Computed values

At the transition-state theory on optB88-vdW//r2SCAN+rVV10 level, the reaction O-H* + SiH3(NSi2H6) → O-SiH3* + disilazane on amorphous SiO2 with 4.1 OH per nm² (1.45 nm² cell, gas at 10 Pa) (remark: not checked against measurements; one patch of a glass that a learned potential made; the slab has a lower form) shows a decadic logarithm of the rate constant for release of the gaseous product from the surface in s⁻¹ at 250 °C of 12.5. According to r2SCAN ΔSCF, an O atom (neighbours Ga at 1.88 Å (which has 4 O), Ga at 1.89 Å (5 O), Ga at 1.93 Å (5 O)) in a-InGaZnO₄ (low density, 5.53 g/cc) (non-defective cell, melt-quench realization 7) (remark: not checked against measurements; a learned potential made the glass) has an O 1s core-level shift (CLS) from the mean O binding energy in the pristine film of 0.44 eV. At the r2SCAN on HSE06 geometries level, a Mn(Hf) center in baddeleyite-type HfO₂ (charge -1, spin 2, about C1 symmetry, nucleus: Hf with 7 O at 2.04 to 2.25 Å, 3.1 Å from the atom with the most spin) shows an atomic spin population (Voronoi partitioning) of 0.004 electrons.